NaAgGeO3 in P212121 | the study of doping limits (r2SCAN, against HSE06's band edges) | n-type doping limit (E_CBM − E_F): 0.68 eV
monoclinic Cu2Se3Si in Cc, #9 | the study of doping limits (r2SCAN+rVV10, against HSE06's band edges) | n-type doping limit (E_CBM − E_F): 0.87 eV | p-type doping limit relative to the valence band maximum: -0.58 eV
monoclinic Br2F2Ge in C2/c, #15 | the study of doping limits (r2SCAN+rVV10, against HSE06's band edges) | n-type doping limit (E_CBM − E_F): 0.53 eV | p-type doping limit relative to the valence band maximum: 0.30 eV
monoclinic SSc2Se2 in C2/m, #12 | the study of doping limits (r2SCAN+rVV10, against HSE06's band edges) | n-type doping limit (E_CBM − E_F): -0.50 eV | p-type doping limit relative to the valence band maximum: 0.24 eV | minimum of the electron and hole doping limits: -0.50 eV
orthorhombic AlInMgO4 in Cmcm, #63 | the study of doping limits (r2SCAN, against HSE06's band edges) | n-type doping limit (E_CBM − E_F): 0.32 eV | p-type doping limit relative to the valence band maximum: 1.29 eV
cubic PRhS in P213, #198 | the study of doping limits (r2SCAN+rVV10, against HSE06's band edges) | n-type doping limit (E_CBM − E_F): -0.24 eV | p-type doping limit relative to the valence band maximum: 0.11 eV
wurtzite gallium(III) arsenide | the study of doping limits (r2SCAN+rVV10, against HSE06's band edges) | n-type doping limit (E_CBM − E_F): -0.13 eV | p-type doping limit relative to the valence band maximum: -1.08 eV
monoclinic Cu2HgSSiTe3 in Cm, #8 | the study of doping limits (r2SCAN+rVV10, against HSE06's band edges) | n-type doping limit (E_CBM − E_F): 0.37 eV | p-type doping limit relative to the valence band maximum: -0.24 eV | minimum of the electron and hole doping limits: -0.24 eV
zinc-blende beryllium telluride | the study of doping limits (r2SCAN+rVV10, against HSE06's band edges) | n-type doping limit (E_CBM − E_F): 0.62 eV | p-type doping limit relative to the valence band maximum: -0.99 eV
monoclinic CaGe4O9 in C2, #5 | the study of doping limits (r2SCAN, against HSE06's band edges) | n-type doping limit (E_CBM − E_F): 0.66 eV | p-type doping limit relative to the valence band maximum: 2.41 eV
cubic AuInZr in F-43m, #216 | the study of doping limits (r2SCAN+rVV10, against HSE06's band edges) | n-type doping limit (E_CBM − E_F): -0.76 eV | p-type doping limit relative to the valence band maximum: -0.23 eV | minimum of the electron and hole doping limits: -0.76 eV
orthorhombic CuPS in Pnma, #62 | the study of doping limits (r2SCAN, against HSE06's band edges) | n-type doping limit (E_CBM − E_F): -0.196 eV | p-type doping limit relative to the valence band maximum: -1.56 eV